First-principles data

Compound  Space group  Case  Theory  Remark  Binding energy (positive if they attract) [eV]
Mo  No. 229  Cu_Mo-H_i pair, supercell of 108 sites, pair distance 2.79 Å, 2 shared host neighbours, H with 4 neighbouring Mo  DFT-r2SCAN  not checked against measurements  0.147